DFT (r2SCAN) predicts that Sn4AuSr (space group Cmcm, #63) has a ΔEf of -0.30 eV/atom.